Computed values

At the DFT (r2SCAN) level, Ag2ZnGeS3Se (space group Cm) shows a lowest optical phonon frequency at Γ (imaginary shown as negative) of 43.16 cm⁻¹.
According to hybrid DFT (HSE06), Ga$_2$Ag$_2$STe$_3$ (space group C2, monoclinic) (remark: without LO-TO splitting) has a maximum zone-center phonon frequency (no LO-TO splitting) of 318 cm⁻¹.
At the hybrid DFT (HSE06) level, GaVO4 (space group Cmcm) shows a computed minimum vertical band gap of 4.985 eV, a directional harmonic mean hole mass ⟨1/m$_h$*⟩⁻¹ of 1.731 m₀, a G$_{Hill}$ of 63.54 GPa, an aggregate Young's modulus Y (VRH) of 160.4 GPa, a Poisson's ratio (Voigt–Reuss–Hill average) of 0.262 and a polycrystalline longitudinal elastic wave velocity v$_l$ of 6.665 km/s.
According to DFT (PBEsol), SnAgSb (space group Ima2, orthorhombic) has an average volume per atom of 23.3 Å3/atom.
According to PET-MAD-S 1.6+D3(BJ) (machine-learned potential), Ga$_7$As$_6$N (space group I-4m2, tetragonal) (remark: without LO-TO splitting) has a maximum zone-center phonon frequency (no LO-TO splitting) of 458 cm⁻¹.
According to OFR2, TiW$_2$Nb$_2$C$_5$ (space group P3m1, trigonal) has a computed band gap E$_g$ of 0.00 eV.
According to hybrid DFT (HSE06), W$_3$Si$_2$ (space group P4/mbm, tetragonal) has a heat of formation of 0.04 eV atom⁻¹.
According to DFT (PBEsol), Cu$_2$Pd (space group C2/m, monoclinic) (under 8 GPa pressure) (remark: without LO-TO splitting) has a maximum zone-center phonon frequency (no LO-TO splitting) of 274 cm⁻¹.
According to DFT (PBEsol), Li$_2$KBN$_2$ (space group I4/mmm, tetragonal) has a Δn (n$_e$ − n$_o$) of 0.223.
At the MVS level, Ga$_4$InP$_2$Sb$_3$ (space group R3m, rhombohedral) (under 4 GPa pressure) shows a computed band gap E$_g$ of 0.43 eV.
At the r2SCAN+SOC level, Cu2Sn3 (space group P-3m1) shows a heat of formation of 0.17 eV atom⁻¹.
According to PBEsol+D3(BJ), Si$_5$GeSn$_4$ (space group I-4m2, tetragonal) has a heat of formation of 0.15 eV atom⁻¹.
According to DFT (r2SCAN), chalcopyrite GaInSb$_2$ has a computed band gap E$_g$ of 0.18 eV. When Ga0.5In0.5Sb (alloy, F-43m) is measured, the band gap is 0.43 eV.
According to hybrid DFT (HSE06), NbRbSe$_3$ (space group Cmc2$_1$, orthorhombic) has an average volume per atom of 30.1 Å3/atom.
At the DFT (PBEsol) level, GaAl2P3 (space group P3m1) (+2% uniaxial strain along [0001]) shows an elastic strain energy of 3.710 meV per atom and a stress along the uniaxial loading direction (positive for tension) of 2.981 GPa.
According to HISS, InY4Zn2Al (space group R-3m) has a computed band gap E$_g$ of 0.00 eV.
At the OFR2 level, Al$_3$Rh$_2$Nb (space group P4/mmm, tetragonal) shows an electronic density of states near the Fermi level (within about 0.2 eV) of 0.376 states/eV per atom.
At the DFT (r2SCAN) level, Cd$_3$MgSeTe$_3$ (space group Cm, monoclinic) shows a m$_e$* of 0.12 m₀.
According to MACE-MPA-0 (machine-learned potential), Ag$_3$CuRh (space group Cm, monoclinic) has an average volume per atom of 16.1 Å3/atom.
At the r2SCAN+D3(BJ)-ATM+SOC level, BiCa$_4$Te$_2$Br (space group I4/mmm, tetragonal) (under 0.5 GPa pressure) shows an average volume per atom of 31.2 Å3/atom.
At the DFT (PBEsol) level, Pd$_2$ZrHf$_3$ (space group P4mm, tetragonal) shows an electronic density of states near the Fermi level (within about 0.2 eV) of 0.644 states/eV per atom, a G$_{Hill}$ of 60.45 GPa, an aggregate Young's modulus Y (VRH) of 159.2 GPa, an elastic tensor component C$_{11}$ of 231.3 GPa, an elastic tensor component C$_{12}$ of 99.17 GPa and an elastic tensor component C$_{13}$ of 119.7 GPa.
At the hybrid DFT (HSE06) level, Al$_4$Rh$_3$W (space group Pmmm, orthorhombic) shows a Θ$_D$ (elastic) of 497.9 K.
According to DFT (PBEsol), CaSF (space group C2/m) (remark: doubtful: it relaxed to a cell whose proportions differ from the given one's by over 8%) has a K$_0$ of 65 GPa.
According to DFT (PBEsol), InGa3As4 (space group R3m) has a computed band gap E$_g$ of 0.00 eV. As measured, In0.25Ga0.75As (alloy, F-43m) has a band gap of 1.18 eV (film, strained on GaAs, optical measurement).